1. diamond cubic Si (space group Fd-3m), interstitial Fe, charge 0, spin 1, about Td symmetry, nucleus: Si with 4 Si at 2.35 to 2.36 Å, 4.52 Å from the atom with the most spin, mean of 12 alike: HSE06 (remark: the isotropic part lacks core polarization) isotropic part of the ²⁹Si hyperfine tensor -1.63 MHz, b(²⁹Si) (A∥ = a + 2b) -0.36 MHz